DFT results

At the DFT-HSE06 level, an N vacancy near the interface of Si₃N₄ deposited on the polar faces of Al₀.₂₅Ga₀.₇₅N (3.4 Å into the amorphous Si3N4 from interface 1, the metal face, (0001), of Al0.25Ga0.75N against Si3N4, at a site bonded to 3 Si) (remark: one site in one model; shallow levels aren't counted; includes a wider rearrangement of the stack) shows a stable charge with the Fermi level at the VBM of Al0.25Ga0.75N of 1 e and a stable charge with the Fermi level at the CBM of Al0.25Ga0.75N of -1 e.

According to LAK ΔSCF on r²SCAN geometries, an O atom (bonded to 3 Hf at 2.12 to 2.42 Å and 1 Ti at 2.14 Å; 2.5 Å from the defect's centre; 2.2 Å into the amorphous HfO2 from the electrode's outer plane) at an O vacancy (4.3 Å into the amorphous HfO2 from the electrode's outer plane) in a stack of metal-insulator-metal stack (amorphous HfO₂, TiN(001) electrodes) (remark: atoms' shifts narrowly missed their lab check; one small model of the interface; the stack has a lower, rebuilt form; the shift's zero is unsure by a few tenths of an eV) has a core-level O 1s binding-energy shift (relative to the mean line 3 to 5.5 Å from the metal in the amorphous HfO2 without the defect) of -0.43 eV.

According to ωB97M-V with measured sublimation enthalpies and rev-vdW-DF2's formation energy of the solid, the reaction IrH(PF3)4(g) + SiH3CH3(g) → IrSi(s) + 4 PF3(g) + 3/2 H2(g) + CH4(g) (remark: this method missed its lab check) has a reaction enthalpy at 298 K of 0.72 eV.

At the r²SCAN on r²SCAN+rVV10 geometries level, a surface O atom (bonded to Zn, and to Zr of the adsorbate; accepting an H bond from O; 0.5 Å above the adsorbate-free surface's top heavy atom) beside the adsorbed product of the step O-H* + Zr(NMe2)4 → O-Zr(NMe2)3* + HNMe2 on (0001) face of wurtzite-structure ZnO after hydroxylation, carrying 5.6 OH bridges per nm² (coverage 0.92 per nm²) (remark: the slab has an unscreened polarization field; the product may have lower forms) shows a Bader charge of O (ground state) of -1.22 e and a Bader charge of O (with the core hole, counting its charge) of -0.76 e.

According to LAK + Landauer transport, the Σ87 (11 -7 2)[11-2] symmetric tilt grain boundary in bcc W (remark: the same calculation in r2SCAN missed its lab check) has a specific resistance of 1.46 fΩ m², a mean electron reflection probability of 51.6 % and a Landauer conductance per area of 0.3524 ×10¹⁵ S/m².

At the PBEsol + a Boltzmann size-effect model level, rock-salt TiN in Fm-3m (averaged over orientations, single crystal with fully diffuse surfaces) (remark: not checked against measurements; its bulk resistivity comes from a calculation that missed its lab check) shows a square-wire resistivity at 295 K (5 nm wide) of 25.5 μΩ cm, a square-wire resistivity at 295 K (10 nm wide) of 19.2 μΩ cm, a square-wire resistivity at 295 K (20 nm wide) of 16.3 μΩ cm and a square-wire resistivity at 295 K (50 nm wide) of 14.7 μΩ cm.

According to LC-ωPBE-D3(BJ)/SMD//B3LYP-D4, the aqueous cleavage of the Mo-O bond of MoO2(OH)-OMoO2OH (a cluster model of MoO3) by H2O2 (keeping its O-O bond) (3 further explicit waters, etchant at 1 mol/L, a path on which the metal first binds the new group) (remark: this method missed its lab check; the metal has fewer neighbors than in many solids, so may react far more easily than its film; the metal may hold too few waters; ωB97M-V's barriers on metals are below measured ones; forms with a further bridge, which can be much lower, were left out) has a Gibbs energy barrier at 25 °C (largest rise from the reactants or any minimum reached first) of 52.4 kJ/mol and a log10 of the Eyring rate per bond in s⁻¹ (25 °C, 1 mol/L of etchant) of 3.6.

At the RPBE level, P incorporated on the Al sublattice (P_Al) in khatyrkite (CuAl₂) (remark: not checked against measurements) shows a relaxation volume of -2.3 Å³, a slope of the formation energy with tensile biaxial strain in the (001) plane of 58 meV/% and a slope of the formation energy with tensile strain under uniaxial stress along [100] of 19 meV/%.

At the CCSD(T)//ωB97X-D3(BJ) level, the gas-phase dissociative ionization e⁻ + AlClI → AlCl⁺ + I + 2 e⁻ (remark: not checked against measurements) shows a thermochemical threshold energy at 0 K of 10.73 eV.

According to transition-state theory on optB88-vdW//r²SCAN+rVV10, HfCl4 adsorbed on a full inhibitor layer of butanal (bound by butanal → C4H7O* + ½ H2; 6.1 per nm²) on bare Co(0001) (1.47 nm² cell, gas at 10 Pa) (remark: not checked against measurements; with estimated vibrations) has a log10 of the equilibrium fractional coverage by the intact molecule, ignoring reactions (250 °C) of -9.0.

At the r²SCAN on r²SCAN+rVV10 geometries level, a Zr atom (bonded to 4 Cl, and to 3 O of the surface) of intact adsorbed ZrCl4 on clean α-Al₂O₃(0001) slab (coverage 0.73 per nm²) shows a Bader charge of Zr (ground state) of 2.49 e.

According to r²SCAN+rVV10, wurtzite AlN co-doped with Ca (8.33% of cation sites) and Hf (8.33% of cation sites) ((0001) film at -2% biaxial strain, one quasi-random Al40Ca4Hf4N48 cell) (remark: this method missed its lab check) has an electromechanical coupling kt² of 4.9 %.